Calculated properties

α-cristobalite SiO2(101) with 4.9 single silanols per nm², reaction O-H* + SiI4 → O-SiI3* + HI (first ligand exchange), 1.63 nm² cell
functional: RPBE//r²SCAN+rVV10
remark: r2SCAN+rVV10 missed its lab check on barriers
ΔE‡ relative to the adsorbed reactants: 1.23 eV
transition state energy ETS referenced to the non-interacting reactants: 1.55 eV
reverse activation energy relative to the adsorbed products: 1.50 eV
largest energy rise from any state to any later state along the reaction coordinate, including product desorption: 1.55 eV